According to LAK, the neutral point defect V_Pb (site 1 of 2) in Pb2AlLiO6 (space group R3) (relative to the pure elements, supercell of 40 atoms) (remark: doubtful: it includes the strain energy of another functional's geometry) has a defect formation energy of 8.41 eV.
According to DFT-LDA, Ga5AlSi6P6 (space group Cm) (remark: doubtful: it includes the strain energy of another functional's geometry) has a formation energy of -0.28 eV per atom.
According to r2SCAN meta-GGA, LaPd3In2 (space group P63/mmc) has a formation energy of -0.76 eV per atom.
At the HISS level, Ga substituting for Zn in ZnAl2Te4 (space group P-42m) (1 in 4) (remark: doubtful) shows a net spin magnetic moment per cell of 0.500 μ_B and a largest atomic spin magnetic moment of 0.125 μ_B.